{"compound": "Ta4BTe8", "space_group": "Pbam", "method": "DFT-r2SCAN", "ΔH_f [eV/atom]": -0.47}
{"compound": "Rb2Zr4O3N3", "space_group": "P3m1", "method": "DFT-r2SCAN", "ΔH_f [eV/atom]": -2.17}